Simulation summary

GdNb3Mo2H4 (P4/mmm) by r2SCAN meta-GGA => magnetic moment 0.70 μB per atom